DFT results

Crystal & Space group & Case & Functional & Remark & Result \\
\hline
LaAu2ZnGa & I-4m2 & Ag substituting for Au, 1 in 10 & GGA-PBEsol & - & density of states within about 0.4 eV of the Fermi energy 0.596 states/eV per atom \\
Ag$_3$TeSe$_3$Br & R3m & $\mathrm{S_{Se}}$ center, 1 in 12 & HSE & - & lattice constant a 8.216 Å; c-axis length 11.93 Å; ⟨d$_{NN}$⟩ (dopant site, 4-fold coordination) 2.525 Å; relative variation of the volume per atom -0.894 % \\
HfZr$_2$C$_3$ & P$\bar{3}$m1 & (10$\bar{1}$0) surface, 14.2 Å film & TM & - & work function 3.6 eV \\
Sc3ZrO6 & P21/m & - & r²SCAN & - & Debye temperature (elastic) 662.8 K \\
La5TaNbO12 & C2 & - & MACE-MPA-0 (machine-learned potential) & - & B$_0$ 129 GPa \\
CoNi & Pnma & (1 0 0) surface, 8.5 Å film & rev-vdW-DF2 & - & density of states within about 0.2 eV of the Fermi energy 1.259 states/eV per atom; spin polarization near E$_F$ -73.49 %; largest atomic spin magnetic moment 1.834 Bohr magnetons \\
M'-type gadolinium tantalate & - & $\mathrm{Co_{Ta}}$ center, 1 in 4 & DD-r2SCANH & doubtful & calculated largest energy gap near the Fermi level 2.576 eV \\
Zr$_2$TaS$_6$ & C2/m & - & vdW-DF-C09 & doubtful: it includes the strain energy of another functional's geometry & E$_{form}$ -1.6 eV per atom \\
SrCl4 & P-1 & (100) surface, 10.2 Å film & GGA-PBEsol & - & VBM depth below vacuum 7.4 eV \\
ordered GaP$_{0.25}$As$_{0.5}$Sb$_{0.25}$ & Pm & $\mathrm{Ge_{As}}$ center (site 1 of 2), 1 in 8 & HSE & doubtful & ΔE$_{sub}$ 1.4 eV \\
lutetium pyrogermanate & C2/m & neutral $\mathrm{v_{Lu}}$ center, 33-atom cell & BLYP & - & net magnetic moment of the simulation cell (spin only) 3 Bohr magnetons; largest atomic spin magnetic moment 0.490 Bohr magnetons \\
BaCo$_2$P$_2$O$_8$ & R$\bar{3}$ & neutral $\mathrm{v_{Co}}$ center, 52-atom cell, from the pure elements & GGA-PBEsol & - & defect formation energy 0.5 eV \\
Al$_7$P$_6$Sb & R3 & neutral $\mathrm{P_{Sb}}$ center, 56-atom cell & LDA & - & calculated largest energy gap near the Fermi level 1.394 eV; calculated E$_{gap}$ (HOMO-LUMO) 1.394 eV \\
Co$_3$NiSi$_8$ & P4/mmm & $\mathrm{As_{Si}}$ center (next to 2 Co and 2 Ni), 1 in 32 & PET-MAD-S 1.6 (machine-learned potential) & - & ΔE$_{sub}$ 0.9 eV \\
RhPt$_2$Zn & R$\bar{3}$m & (11$\bar{2}$0) surface, 9.6 Å film & MACE-MPA-0 (machine-learned potential) & - & surface energy γ 1.8 J/m2 \\
MgY$_2$S$_3$ & I4/mmm & (1 1 0) surface, 10.7 Å film & vdW-DF3-opt2 & - & density of states within about 0.2 eV of the Fermi energy 0.373 states/eV per atom \\
Ag$_2$GaBS$_4$ & I$\bar{4}$ & (1 0 0) surface, 11.0 Å film & r2SCAN+rVV10 & - & surface energy γ 0.9 J/m2 \\
BaMg$_2$Bi$_2$ & I4/mmm & (1 0 1) surface, 8.8 Å film & HSE & - & CBM depth below vacuum 3.3 eV \\
Sr$_2$O$_5$I & C2 & - & vdW-DF2 & doubtful: it includes the strain energy of another functional's geometry & E$_{form}$ -1.7 eV per atom \\
Zr$_2$Ge & I4/mcm & (1 0 1) surface, 10.4 Å film & LDA & - & work function 3.3 eV \\
Co$_2$Ag$_3$Cu & P3m1 & - & r²SCAN & - & v$_t$ (polycrystal) 2.117 km/s; Debye temperature (elastic) 291.1 K \\
Y$_3$RhGa$_3$Si$_2$ & P31m & neutral $\mathrm{Ga_{Y}}$ center, 27-atom cell, from the pure elements & GGA-PBEsol & - & defect formation energy 2.4 eV \\
Pb$_4$Mg$_4$Te$_3$SSe$_4$ & P1, no. 1 & - & HSE & - & E$_{form}$ -0.8 eV per atom \\
ordered Cd$_{0.8}$Zn$_{0.2}$S & - & (010) slab, about 10 Å thick ({110} on the underlying cubic axes) & HSEsol & - & VBM depth below vacuum 6.6 eV \\